Calculated properties

crystal; symmetry; method; principal EFG component V_zz at the Sc site [×10²¹ V/m²]; principal EFG component V_zz at the Hf site [×10²¹ V/m²]; principal EFG component V_zz at the Zn site [×10²¹ V/m²]; η of the EFG at Zn; magnitude of the Zn quadrupole coupling constant [MHz]; Zn NQR frequency ν_NQR (highest line) [MHz]
ScHfZn4; F-43m; DFT-r2SCAN; 0.00; 0.00; 3.41; 0.00; 10.1; 3.02